First-principles data

HCOOH* → COOH* + H* on Mo(110) already carrying 3.6 × 10¹⁴ PF₃/cm² (slab cell with a surface area of 1.12 nm²) was studied in harmonic transition-state theory on r²SCAN+rVV10//rev-vdW-DF2 (remark: the same calculation in rev-vdW-DF2 missed its lab check on clean surfaces' barriers), where its log10(kf/s⁻¹) at 200 °C equals 10.0, its log10(kf/s⁻¹) at 300 °C equals 10.7, its log10(kf/s⁻¹) at 400 °C equals 11.2 and its 300 °C reverse rate constant per site at unit coverages, log10(k/s⁻¹) equals 5.6. Within binary-encounter-Bethe (BEB) theory on Hartree-Fock orbitals with an ωB97M-V threshold, gaseous Cu(hfac)2 (name: bis(hexafluoroacetylacetonato)copper) (remark: not checked against measurements) is found to have a total electron impact ionisation cross-section at 10 eV of 0.000900 Å², a total electron impact ionisation cross-section at 12 eV of 0.318 Å², a total electron impact ionisation cross-section at 15 eV of 1.07 Å², a total electron impact ionisation cross-section at 20 eV of 3.58 Å², a total electron impact ionisation cross-section at 30 eV of 12.3 Å² and a total electron impact ionisation cross-section at 50 eV of 23.5 Å². Within HSE, W incorporated on the Ga sublattice (W_Ga) in β-Ga₂O₃ (charge 0, spin 3/2, on the Ga site with 6 O at a mean 2.00 Å, about Cs symmetry, nucleus: Ga with 6 O at 1.93 to 2.09 Å, 3.13 Å from the atom with the most spin, mean of 2 alike) (remark: the isotropic part lacks core polarization) is found to have a ⁶⁹Ga A-tensor eigenvalue of least magnitude of 52.6 MHz, an intermediate-magnitude principal value of the ⁶⁹Ga hyperfine tensor of 52.8 MHz and a ⁶⁹Ga A-tensor eigenvalue of largest magnitude of 55.1 MHz. Within r²SCAN ΔSCF on r²SCAN+rVV10 geometries, a Ti atom (bonded to 4 I, and to O of the surface) of intact adsorbed TiI4 on Si(100)-(2×1), with one OH and one H on each dimer, and every OH on the same side of the row (coverage 0.85 per nm²) (remark: not checked against measurements; the surface is metastable, as it has a lower form; less sure for a transition metal in a compound) is found to have an initial-state part of the Ti 2p3/2 shift (relative to Ti bonded to 4 I in gaseous titanium tetraiodide) of -0.26 eV.